## Ga2O3 (amorphous), Ga atom (neighbours O at 1.87, 1.93, 1.94, 1.95 and 1.96 Å; nearest metal Ga at 2.87 Å; 2.9 Å from the defect) at interstitial H (charge 0; as unbonded H; nearest metals Ga at 2.6 Å, Ga at 2.9 Å, Ga at 2.9 Å, Ga at 2.9 Å and Ga at 3.0 Å)
r²SCAN results
remark: a learned potential made the glass; the structure isn't a minimum in HSE06; this form is never the stable one in HSE06
l = 0 component of the spin population in the atom's PAW augmentation sphere: -0.001 electrons
atomic p spin population (PAW sphere): -0.001 electrons
d-projected spin population within the atomic PAW sphere: 0.000 electrons

## a-InGaZnO4 cooled at a rate of 3 × 10¹² K/s, Zn atom (neighbours O at 1.92, 1.97, 1.97 and 2.12 Å; nearest metal Ga at 2.84 Å; 5.42 Å from the defect) at an O vacancy holding two H (charge +1; as H2; the missing O was bonded to 1 In, 1 Ga and 1 Zn; nearest metals In at 2.1 Å, Zn at 2.4 Å, Zn at 2.9 Å, Ga at 3.0 Å and Ga at 3.2 Å)
HSE06 on r2SCAN geometries results
remark: a learned potential made the glass; it may ionize in a larger cell; this form is never the stable one in HSE06
l = 0 component of the spin population in the atom's PAW augmentation sphere: 0.002 electrons
atomic p spin population (PAW sphere): 0.001 electrons
d-projected spin population within the atomic PAW sphere: 0.001 electrons

## amorphous phase of In-Ga-Zn-O with 1:3:6 cation stoichiometry, H atom (neighbours Ga at 1.78 Å (which has 5 O); nearest O at 2.40 and 2.46 Å) with the most spin in its sphere at interstitial H (charge 0; as H on metal; nearest metals Ga at 1.8 Å, Ga at 2.5 Å, Zn at 2.7 Å, Zn at 3.1 Å and Zn at 3.3 Å)
LAK on r2SCAN geometries results
remark: a learned potential made the glass; this form is never the stable one in HSE06
l = 0 component of the spin population in the atom's PAW augmentation sphere: 0.229 electrons

## gallium zinc oxide (amorphous, 1 Ga per 5 Zn), Zn atom (neighbours O at 1.99, 2.06, 2.13 and 2.19 Å; H at 1.79 Å; nearest metal Zn at 2.86 Å; 1.79 Å from the defect) at interstitial H (charge 0; as H on metal; nearest metals Zn at 1.7 Å, Zn at 1.8 Å, Zn at 2.4 Å, Zn at 2.7 Å and Zn at 3.4 Å)
r²SCAN results
remark: a learned potential made the glass; the structure isn't a minimum in HSE06; this form is never the stable one in HSE06
l = 0 component of the spin population in the atom's PAW augmentation sphere: -0.001 electrons
atomic p spin population (PAW sphere): 0.004 electrons
d-projected spin population within the atomic PAW sphere: 0.035 electrons